CH₃ adsorbed on the Ir(111) surface precovered with 5.8 × 10^14 I atoms/cm², in-plane cell area 1.03 nm²
functional: RPBE//rev-vdW-DF2
remark: the same calculation in rev-vdW-DF2 missed its lab check on clean surfaces
adsorption energy E_ads (negative = bound): -1.38 eV
ΔΔE_ads vs. clean surface (positive = weaker binding): 0.31 eV

substitutional P at the Rh site of the Σ5 (310)[001] symmetric tilt grain boundary in CsCl-type RhAl, lowest-energy site, one solute atom per 0.84 nm²
functional: DFT-r2SCAN
r_min(P–Rh) measured from the solute: 2.23 Å
r_min(P–Al) measured from the solute: 2.34 Å
volume of the Voronoi polyhedron around the P solute: 13.0 Å³

aqueous-phase reaction of Zr(OH)₃(OZr(OH)₃) with H₂O to give two molecules of Zr(OH)₄, undissociated solutes at 1 mol L⁻¹ in pure water, no explicit solvent molecules
functional: DLPNO-CCSD(T)/CBS//B3LYP-D4 plus ωB97M-V/SMD solvation
remark: checked against only a few measurements
ΔG at 25 °C: 14.0 kJ mol⁻¹

HfF₄(100) carrying one additional HfF₄ formula unit, reaction Hf* + 4 F* + C2H6(g) → HfF3(C2H5)(g) + HF(g) at the added Hf atom (originally bonded to 6 F), surface area of 1.52 nm² per cell
functional: rev-vdW-DF2//r2SCAN+rVV10
remark: r2SCAN+rVV10 missed its lab check on which materials etch
overall reaction energy per removed atom: 3.66 eV

OH-terminated m-ZrO₂(1̄11) (4.5 bridging OH nm⁻²), I atom (no bond to the surface; accepting 3 H bonds from O) of reacted SiH2I2 (split into SiH2 (on O and Zr), I (on Zr) and I (with no bond to the surface)), adsorption density 0.75 nm⁻²
functional: PBEsol ΔSCF on r2SCAN+rVV10 geometries
remark: its lab check passed, but had no case like this; other products may be lower
EB(I 3d5/2) (adsorbate-free surface E_vac = 0, calibrated to one experimental line): 622.91 eV

grain-boundary Cu in bcc Mo, S3 (112)[11̄0] symmetric tilt boundary, 1 solute atom per 0.73 nm²
functional: DFT-r2SCAN
remark: not checked against measurements
segregation energy to the free surface, referenced to a substitutional solute in bulk Mo, most favourable site on either fracture surface (negative favours segregation): -1.14 eV

a-Al₂O₃ with OH coverage of 7.2 nm⁻², surface Al atom (bonded to 5 O, and to O of the adsorbate; 2.0 Å below the adsorbate-free surface's top heavy atom) beside intact adsorbed RuCpEt(CO)2, adsorption density 0.90 nm⁻²
functional: PBEsol ΔSCF on r2SCAN+rVV10 geometries
remark: its lab check passed, but had no case like this; one small patch, and a learned potential made the glass; the surface is metastable, as it has a lower form
EB(Al 2p3/2) − EB(substrate Al 2p3/2): 0.79 eV

MoO₂I adsorbate on the silicon-terminated (112) face of tetragonal-phase MoSi₂
functional: detailed balance with unit sticking on r2SCAN+rVV10//rev-vdW-DF2
remark: the same calculation in rev-vdW-DF2 missed its lab check on binding energies; the surface itself rearranges
log10(kd/s⁻¹) for desorption at 200 °C: -37.9
log10(kd/s⁻¹) for desorption at 300 °C: -28.0
log10(kd/s⁻¹) for desorption at 400 °C: -21.0

gaseous PH2(CF3), name: (trifluoromethyl)phosphine
functional: r2SCAN-D4//ωB97X-D3(BJ)
remark: this method's mean absolute error is over its lab check's limit
IP_vert: 10.80 eV

outward diffusion of H at the Ru(0001) surface, the most weakly bound atom of an adsorbed layer of 10.5 H atoms/nm² (6 per cell), with the others left on the surface, from its most stable site up to 2.15 Å deep to that on the surface, no tunneling
functional: rev-vdW-DF2 + harmonic transition-state theory
remark: not checked against measurements; rough, as the saddle is mainly a motion of other atoms; the saddle leads to a state with another adatom moved
log₁₀(k/s⁻¹) at 200 °C: 12.8
log₁₀(k/s⁻¹) at 300 °C: 12.9
log₁₀(k/s⁻¹) at 400 °C: 12.9

low-density a-InGaZnO₄ (ρ = 5.24 g/cm³), Zn atom (bonded to 4 O; 2.72 Å from the defect) at an O vacancy holding one H (charge -1; as H on metal; the missing O was bonded to 1 In, 1 Ga and 1 Zn; nearest metals Zn at 1.5 Å, Ga at 1.9 Å, In at 2.2 Å, Zn at 2.7 Å and In at 3.1 Å)
functional: DFT-r2SCAN
remark: not checked against measurements; a learned potential made the glass; metals trap two of the electrons, and in HSE06 such forms are almost never as stable as charge +1; without the cell's charged background, about 0.2 eV higher per unit of positive charge; with the core hole its sign may differ
ΔEB(Zn 1s, initial state) with respect to the pristine-film Zn average: -0.14 eV
defect-induced initial-state shift in the Zn 1s binding energy of the same atom: -0.19 eV

SiCl₃N(CH₃)₂* → N(CH₃)₂* + SiCl₃* step on the Ni-terminated (100) facet of δ-Ni₂Si, indexed with b < a < c
functional: optB88-vdW//rev-vdW-DF2
remark: the same calculation in rev-vdW-DF2 missed its lab check; DFT didn't follow the whole path
energy barrier for the surface reaction from the adsorbed initial state: 0.93 eV
ETS − E(gas-phase reactant): -0.58 eV

O at an interstitial site in amorphous Ga-Zn oxide (Ga:Zn = 1:5 at. ratio), charge 0, as a peroxide ion, with O bonded to Zn at 1.99 Å, Zn at 2.02 Å, and O bonded to Zn at 2.05 Å, Zn at 2.12 Å
functional: DFT-r2SCAN
remark: a learned potential made the glass
length of the O-O bond: 1.505 Å
highest harmonic LVM wavenumber of the defect in a rigid host: 811 cm⁻¹
mean Bader atomic charge QB of the specified O atoms: -0.70 e

amorphous In-Ga-Zn-O (In:Ga:Zn = 1:1:2), O atom (neighbours Ga at 1.88 Å (which has 4 O), In at 2.05 Å (5 O), In at 2.18 Å (4 O); 2.8 Å from the defect) at an O vacancy (charge +1; the missing O was bonded to 3 In and 1 Zn; nearest metals Zn at 1.9 Å, In at 2.1 Å, In at 2.4 Å, In at 2.7 Å and Zn at 3.6 Å)
functional: LAK on r2SCAN geometries
remark: a learned potential made the glass; it may ionize in a larger cell; this form is never the stable one in HSE06
s-orbital spin population in the atom's PAW sphere: 0.013 electrons
on-site p spin magnetisation within the PAW radius: 0.053 electrons

silicon oxidation by aqueous H₂O₂ in the cluster approximation (Si-Si bond of Si(SiH₃)(OH)₂-SiH₃), with 3 extra water molecules treated explicitly, 1 mol L⁻¹ etchant, oxidation via a multistep mechanism
functional: ωB97M-V/C-PCM//B3LYP-D4
remark: this method missed its lab check
Gibbs free energy of association of the separated reactants into the reactant complex at 25 °C: 20.1 kJ mol⁻¹
Gibbs free energy of the first intermediate (adduct) relative to the separated reactants at 25 °C: 79.5 kJ mol⁻¹
ΔG‡(TS2, H transfer) measured from the separated reactants at 25 °C: 88.0 kJ mol⁻¹
ΔG(separated reactants → adduct Int2) at 25 °C: 44.9 kJ mol⁻¹
Gibbs energy of the third transition state relative to the separated reactants (Si-O forms, Si-Si breaks, O-O breaks and 3 H transfers, 25 °C): 87.1 kJ/mol
G(product complex) − G(separated reactants) at 25 °C: -538.0 kJ mol⁻¹

atomic N adsorbed on the clean NiAl(110) surface, 1.08/nm² coverage
functional: r2SCAN+rVV10
remark: this method missed its lab check; a bond of the surface opens
adsorption energy (negative if bound): -5.32 eV
energy of adsorption from half an isolated N₂ molecule: -0.53 eV